DFT results

Crystal  Space group  System  Method  Remark  Result
TiCoCu2  P4mm  biaxial ε∥ = +1%, (001) plane  DFT-PBEsol  -  a 3.068 angstrom; lattice constant c 5.206 angstrom; D_calc 7.925 g/cm³; nearest-neighbor distance averaged over all atoms 2.462 angstrom; shortest Cu–neighbor distance in the first coordination shell 2.465 angstrom; longest Cu–neighbour distance in the first coordination sphere 3.068 angstrom
Na6GeS  P-6m2  at p = 2 GPa  DFT-PBEsol  -  a 4.953 angstrom; lattice constant c 8.725 angstrom; D_calc 2.174 g/cm³; nearest-neighbor distance averaged over all atoms 2.852 angstrom; shortest Na–neighbor distance in the first coordination shell 2.810 angstrom; longest Na–neighbour distance in the first coordination sphere 3.254 angstrom
LiAlHf2O6  P4/mmm  -  DFT-r2SCAN  -  a 3.988 angstrom; lattice constant c 8.044 angstrom; D_calc 6.321 g/cm³; nearest-neighbor distance averaged over all atoms 2.142 angstrom
Cd2HgZn3Se6  P3m1  -  DFT-PBEsol  -  a 4.135 angstrom; lattice constant c 20.57 angstrom; D_calc 5.972 g/cm³; nearest-neighbor distance averaged over all atoms 2.517 angstrom
La2MnAlO6  P4/mmm  -  DFT-PBE  -  a 3.866 angstrom; lattice constant c 7.670 angstrom; D_calc 6.603 g/cm³; nearest-neighbor distance averaged over all atoms 2.073 angstrom; shortest Al–neighbor distance in the first coordination shell 1.876 angstrom; longest Al–neighbour distance in the first coordination sphere 1.933 angstrom
K6Si2O7  P21/c  at p = 4 GPa  DFT-r2SCAN  -  a 6.272 angstrom; lattice constant b 8.728 angstrom; lattice constant c 10.55 angstrom; D_calc 2.823 g/cm³; nearest-neighbor distance averaged over all atoms 2.022 angstrom; shortest K–neighbor distance in the first coordination shell 2.558 angstrom
FeCoO2  P4/mmm  biaxial ε∥ = +1.5%, (001) plane  DFT-PBEsol  not the ground state  a 3.034 angstrom; lattice constant c 4.127 angstrom; D_calc 6.415 g/cm³; nearest-neighbor distance averaged over all atoms 2.063 angstrom; shortest Fe–neighbor distance in the first coordination shell 2.063 angstrom; longest Fe–neighbour distance in the first coordination sphere 2.146 angstrom
SnSi5C3Ge3  P3m1  -  DFT-PBE  -  a 3.603 angstrom; lattice constant c 18.00 angstrom; D_calc 4.210 g/cm³; nearest-neighbor distance averaged over all atoms 2.083 angstrom